{"compound": "4H-SiC", "space_group": "P6_3mc, No. 186", "system": "molybdenum on the silicon site, polytype 4H, quasicubic silicon site, charge-neutral with 2 unpaired electrons, averaged over crystal directions", "method": "HSE06 (partly with r2SCAN force constants) + T-matrix and Boltzmann transport", "remark": "the same calculation in r2SCAN missed its lab check; leaves out scattering by the defect's spin or reorientation; from a small supercell, whose images affect the defect strongly", "defect density threshold for 10% suppression of κ_ph at room temperature [cm⁻³]": 1.3e+18, "defect density threshold for 50% suppression of κ_ph at room temperature [cm⁻³]": 4.3e+19}
{"compound": "2H-AlN", "system": "lanthanum on the aluminum site, charge state 0, orientational average", "method": "r2SCAN + T-matrix and Boltzmann transport", "remark": "this method missed its lab check", "defect density threshold for 10% suppression of κ_ph at room temperature [cm⁻³]": 1.5e+18, "defect density threshold for 50% suppression of κ_ph at room temperature [cm⁻³]": 3.4e+19}
{"compound": "ZnInGaO4", "space_group": "R3m", "system": "Co on Ga's site, ordered model, neutral, 2 unpaired electrons, averaged over directions", "method": "r2SCAN + T-matrix and Boltzmann transport", "remark": "this method missed its lab check; leaves out scattering by the defect's spin or reorientation; the real, disordered material conducts heat much less well", "defect density threshold for 10% suppression of κ_ph at room temperature [cm⁻³]": 6.9e+20}
{"compound": "C", "space_group": "Fd-3m, No. 227", "system": "substitutional cerium dopant, uncharged", "method": "PBEsol (partly with r2SCAN force constants) + T-matrix and Boltzmann transport", "remark": "the same calculation in r2SCAN missed its lab check; from a small supercell, whose images affect the defect strongly", "defect density threshold for 10% suppression of κ_ph at room temperature [cm⁻³]": 1e+18, "defect density threshold for 50% suppression of κ_ph at room temperature [cm⁻³]": 1.5e+19}
{"compound": "diamond-cubic Ge", "system": "carbon at an interstitial site, charge state +1, 1 unpaired electron, free-carrier scattering neglected", "method": "HSE06 (partly with r2SCAN force constants) + T-matrix and Boltzmann transport", "remark": "the same calculation in r2SCAN missed its lab check on dopants that give free carriers; leaves out scattering by the defect's spin or reorientation; rough, as its electronic state depends on the k-points", "defect density threshold for 10% suppression of κ_ph at room temperature [cm⁻³]": 8e+18, "defect density threshold for 50% suppression of κ_ph at room temperature [cm⁻³]": 1.5e+20}